First-principles data

## MgPbS<sub>2</sub> in R-3m
GGA-PBEsol results
ΔE<sub>f</sub>: -0.97 eV atom⁻¹

## Zr<sub>3</sub>RhGa<sub>5</sub> in P-62m
r²SCAN results
a: 6.642 Å
cell parameter along the c axis: 4.048 Å
mass per unit volume: 7.786 g/cm³
mean nearest-neighbour (NN) spacing: 2.622 Å
min. internuclear distance: 2.556 Å

## TaNb<sub>2</sub>WC<sub>3</sub> in R3m, neutral W<sub>Ta</sub>, 28-atom supercell, referenced to the pure elements
AM05 results
remark: doubtful: it includes the strain energy of another functional's geometry
formation energy: 0.77 eV

## Nb4AlB in P4/mcc, (101) surface, 3.9 Å film
vdW-DF2 results
vacuum work function: 4.18 eV

## CaMn4Ge6 in I-42m, (100) surface, 9.5 Å film
r²SCAN results
remark: doubtful
vacuum work function: 4.36 eV

## Mg2Cd3Zn3S8 in Pm, Cu substituting for Mg (site 2 of 2), 1 in 4
HSE results
remark: doubtful: a hybrid seldom loses a moment, so this one has probably kept a false state from its start
computed maximum gap around the Fermi energy: 2.513 eV
computed energy gap between occupied and unoccupied states: 0.000 eV
net spin magnetization integrated over the cell: 0.000 μB
largest atomic spin magnetic moment: 0.000 μB

## Mg<sub>3</sub>Pb<sub>5</sub>S<sub>7</sub>Se in Cm, neutral V<sub>S</sub> (site 5 of 7), 48-atom supercell, referenced to the pure elements
r2SCAN+SOC results
remark: doubtful: it includes the strain energy of another functional's geometry
formation energy: 3.35 eV

## Ba<sub>2</sub>YZrO<sub>6</sub> in C2/m, neutral Zr<sub>Ba</sub>, 30-atom host supercell
TASK results
density of states within about 0.4 eV of the Fermi energy: 0.579 states/eV per atom